Task: estimate the DFT (r2SCAN) result for Hf₀.₉Pr₀.₁O₁.₉₅ deposited on GaN (remark: a learned potential made the glass).
Answer: insulator density 8.765 g/cm³ and insulator's optical permittivity 4.121

Q: What does DFT (r2SCAN) give for amorphous MgO on InGaAs2 (remark: a learned potential made the glass; this method failed its lab check)?
A: The insulator density is 2.906 g/cm³ and the insulator's optical permittivity is 2.899.

Task: estimate the DFT (r2SCAN) result for Al₂Mg₂O₅ deposited on Si₃Ge (remark: a learned potential made the glass; this method failed its lab check).
Answer: insulator density 2.834 g/cm³ and insulator's optical permittivity 2.681

Q: What does DFT (r2SCAN) give for Ge₀.₉Sm₀.₁O₁.₉₅ deposited on GaN (remark: a learned potential made the glass)?
A: The insulator density is 3.948 g/cm³ and the insulator's optical permittivity is 2.690.

Task: estimate the DFT (r2SCAN) result for Ga₀.₆Er₀.₄O₁.₀₉N₀.₂₇ deposited on 4H-SiC (remark: a learned potential made the glass).
Answer: insulator density 6.842 g/cm³ and insulator's optical permittivity 3.994

Task: estimate the DFT (r2SCAN) result for Ta₀.₈Si₀.₂O₂.₄ deposited on Ga₂AsSb (remark: a learned potential made the glass; this method failed its lab check).
Answer: insulator density 5.879 g/cm³ and insulator's optical permittivity 3.492

Task: estimate the DFT (r2SCAN) result for Hf₀.₉Nb₀.₁O₂.₀₅ deposited on 4H-SiC (remark: a learned potential made the glass).
Answer: insulator density 8.284 g/cm³ and insulator's optical permittivity 4.141

Task: estimate the DFT (r2SCAN) result for amorphous Zr0.6Be0.4O1.6 on 4H-SiC (remark: a learned potential made the glass).
Answer: insulator density 4.483 g/cm³ and insulator's optical permittivity 3.962

Q: What does DFT (r2SCAN) give for MgSrO₂ deposited on 4H-SiC (remark: a learned potential made the glass)?
A: The insulator density is 3.736 g/cm³ and the insulator's optical permittivity is 3.114.

Task: estimate the DFT (r2SCAN) result for Hf₀.₆Al₀.₄O₁.₈ deposited on GaN (remark: a learned potential made the glass).
Answer: insulator density 6.799 g/cm³ and insulator's optical permittivity 3.499

Q: What does DFT (r2SCAN) give for amorphous Er0.6Al0.4O1.09N0.27 on GaN (remark: a learned potential made the glass)?
A: The insulator density is 6.929 g/cm³ and the insulator's optical permittivity is 3.832.

Task: estimate the DFT (r2SCAN) result for BN₀.₃₉O₀.₉₁ deposited on GaN (remark: a learned potential made the glass).
Answer: insulator density 1.680 g/cm³ and insulator's optical permittivity 2.305

Task: estimate the DFT (r2SCAN) result for Lu₀.₇Al₀.₃O₁.₅ deposited on 4H-SiC (remark: a learned potential made the glass).
Answer: insulator density 7.566 g/cm³ and insulator's optical permittivity 3.361

Q: What does DFT (r2SCAN) give for Ta₂Ti₂O₉ deposited on GaN (remark: a learned potential made the glass)?
A: The insulator density is 5.246 g/cm³ and the insulator's optical permittivity is 4.205.

Task: estimate the DFT (r2SCAN) result for amorphous Zr1O1.45N0.36 on monolayer MoTe2 (remark: a learned potential made the glass; this method failed its lab check).
Answer: insulator density 5.311 g/cm³ and insulator's optical permittivity 5.245

Task: estimate the DFT (r2SCAN) result for Zr₀.₄Hf₀.₆O₂ deposited on 1L MoS₂ (remark: a learned potential made the glass; this method failed its lab check).
Answer: insulator density 7.466 g/cm³ and insulator's optical permittivity 4.256

Task: estimate the DFT (r2SCAN) result for Pr₀.₉Sr₀.₁O₁.₄₅ deposited on GaN (remark: a learned potential made the glass).
Answer: insulator density 6.090 g/cm³ and insulator's optical permittivity 4.099

Task: estimate the DFT (r2SCAN) result for Ga₀.₈Si₀.₂O₁.₆ deposited on GaN (remark: a learned potential made the glass).
Answer: insulator density 4.233 g/cm³ and insulator's optical permittivity 2.976

Task: estimate the DFT (r2SCAN) result for Ga₀.₇Ba₀.₃O₁.₃₅ deposited on GaN (remark: a learned potential made the glass).
Answer: insulator density 4.958 g/cm³ and insulator's optical permittivity 3.205

Task: estimate the DFT (r2SCAN) result for amorphous Mg1O0.73N0.18 on 4H-SiC (remark: a learned potential made the glass).
Answer: insulator density 2.819 g/cm³ and insulator's optical permittivity 3.378

Q: What does DFT (r2SCAN) give for Y₂O₃ deposited on InAs (remark: a learned potential made the glass; this method failed its lab check)?
A: The insulator density is 4.997 g/cm³ and the insulator's optical permittivity is 3.810.

Q: What does DFT (r2SCAN) give for La₀.₉Sc₀.₁O₁.₀₉N₀.₂₇ deposited on 4H-SiC (remark: a learned potential made the glass)?
A: The insulator density is 5.794 g/cm³ and the insulator's optical permittivity is 4.748.

Q: What does DFT (r2SCAN) give for Y₀.₆Dy₀.₄O₁.₅ deposited on 4H-SiC (remark: a learned potential made the glass)?
A: The insulator density is 6.194 g/cm³ and the insulator's optical permittivity is 3.771.

Q: What does DFT (r2SCAN) give for P₀.₆Ti₀.₄O₂.₃ deposited on 4H-SiC (remark: a learned potential made the glass)?
A: The insulator density is 2.350 g/cm³ and the insulator's optical permittivity is 2.706.